{"compound": "orthorhombic CsKMg₂SbAs", "space_group": "Imm2, no. 44", "method": "DFT (PBEsol)", "remark": "doubtful", "relative permittivity ε_r (electronic contribution, averaged over directions)": 7.476, "zero-frequency electronic refractive index (directional average)": 2.734}
{"compound": "rhombohedral CsTlO₂", "space_group": "R3̄m, no. 166", "method": "r2SCAN+D4", "relative permittivity ε_r (electronic contribution, averaged over directions)": 5.105, "zero-frequency electronic refractive index (directional average)": 2.259}
{"compound": "BaAl2SnO6", "space_group": "P-3m1", "method": "SG4", "relative permittivity ε_r (electronic contribution, averaged over directions)": 4.109, "zero-frequency electronic refractive index (directional average)": 2.027}
{"compound": "triclinic In₂AlGaSe₆", "space_group": "P1, no. 1", "system": "at a pressure of 2 GPa", "method": "DFT (PBEsol)", "remark": "doubtful", "relative permittivity ε_r (electronic contribution, averaged over directions)": 8.514, "zero-frequency electronic refractive index (directional average)": 2.918}
{"compound": "rhombohedral Ca₃Ta₂O₈", "space_group": "R3̄m, no. 166", "method": "r2SCAN+D3(BJ)", "relative permittivity ε_r (electronic contribution, averaged over directions)": 3.405, "zero-frequency electronic refractive index (directional average)": 1.845, "birefringence n_∥ − n_⊥ relative to the optic axis": 0.039}
{"compound": "GeHfO4", "space_group": "C2221", "method": "DFT (PBEsol)", "relative permittivity ε_r (electronic contribution, averaged over directions)": 2.321, "zero-frequency electronic refractive index (directional average)": 1.523}
{"compound": "tetragonal KNaLiVSe₄", "space_group": "I4̄, no. 82", "method": "r2SCAN+D3(BJ)", "remark": "doubtful", "relative permittivity ε_r (electronic contribution, averaged over directions)": 5.481, "zero-frequency electronic refractive index (directional average)": 2.341}
{"compound": "cubic Sr₂AlVO₆", "space_group": "Fm3̄m, no. 225", "method": "N12", "remark": "doubtful", "relative permittivity ε_r (electronic contribution, averaged over directions)": 6.280, "zero-frequency electronic refractive index (directional average)": 2.506}